We ran DFT-r2SCAN on ordered Hf0.5Zr0.5NbN2 (No. 25) (under biaxial strain of -1% in the (001) plane) and found that its cell parameter a is 3.032 Å, its unit cell dimension b is 5.460 Å, its lattice parameter c is 5.340 Å, its density is 9.609 g/cm³, its mean nearest-neighbor separation is 2.221 Å and its shortest Nb–neighbor distance in the first coordination shell is 2.222 Å.
When CsCl-type InRh is calculated with PET-MAD-S 1.6 (machine-learned potential), the B_0 is 141 GPa.
We ran DFT-PBE on ClLuO4Y2 (No. 123) and found that its formation energy is -3.27 eV per atom.
When InO8SbSi2 (No. 119) is calculated with PET-MAD-S 1.6 (machine-learned potential), the wavenumber of the lowest-lying optical phonon at the Brillouin zone centre (negative if imaginary) is 127.9 cm^-1.
We ran HSE06@PBE on ordered NaCaAs0.5Sb0.5 (No. 99) and found that its calculated direct band gap is 1.623 eV.
As measured, Nb (Im-3m) has a bulk modulus of 171 GPa (bcc). We ran DFT-PBE on bcc columbium and found that its B_0 is 171 GPa.
We ran DFT-PBE on L12 AuPd3 (No. 221) (remark: without LO-TO splitting) and found that its highest optical phonon frequency at Γ is 194 cm^-1.
We ran SevenNet-l3i5 (machine-learned potential) on Al3N2Sb (P3m1) and found that its formation energy is -0.68 eV per atom.
When BaSrHf2O6 (P4/mmm) is calculated with revPBE (remark: doubtful: it includes the strain energy of another functional's geometry), the formation energy is -3.27 eV per atom.
We ran WC on CsInS3 (No. 14) and found that its calculated direct band gap is 2.045 eV.
Measurements on ZnSe (cubic, F-43m) find an electron mass of 0.16 m_e. We ran DFT-PBE on wurtzite ZnSe (P63mc) and found that its electron effective mass is 0.09 m0.
We ran DFT-PBEsol on Cd4S2SeTe (Cm) (-3% biaxial strain in the (001) plane) (remark: doubtful: the gap is so narrow that the bands may be inverted) and found that its electron effective mass is 0.07 m0.
When NbSSe (No. 160) is calculated with rVV10, the volume is 21.5 Å3/atom.
When HfTi3O8 (P2/m) (-1.5% biaxial strain in the (001) plane) is calculated with DFT-PBEsol, the distance from Hf to its farthest first-shell neighbor is 2.083 Å and the strain perpendicular to the (001) plane is 1.868 %.
When B2 NiMn (Pm-3m) is calculated with DFT-PBEsol, the ν_H is 0.381.
When tetragonal strontium titanium trioxide (under biaxial strain of -3% in the (001) plane) is calculated with DFT (LDA), the wavenumber of the lowest-lying optical phonon at the Brillouin zone centre (negative if imaginary) is -125.5 cm^-1.